Crystal & Symmetry & System & Method & Remark & net magnetic moment of the simulation cell (spin only) [μ_B] & Maximum local spin moment [μ_B] \\
\hline
CaSrPI & R3m & lanthanum incorporated on the calcium sublattice, 1 of 7 replaced & PBEsol & doubtful & 0.162 & 0.014 \\